Calculated properties

compound	system	theory	remark	share of the VBM partial charge density in layer 6 from the bottom [%]	conduction band edge Ec at 0.56 of the Γ–K distance from the zone center, relative to the vacuum level on the upper side [eV]	layer 1 character of the conduction-band minimum (bottom layer = 1) [%]	layer 2 character of the conduction-band minimum (bottom layer = 1) [%]	layer 3 character of the conduction-band minimum (bottom layer = 1) [%]	layer 4 character of the conduction-band minimum (bottom layer = 1) [%]
6-layer WSe2 stacked AbA BcB CaC BcB AbA BcB from bottom to top	bottom-up stacking notation, uppercase anions	HSE06 on r²SCAN+rVV10 geometries	not checked against measurements	1	-3.608	5	12	17	27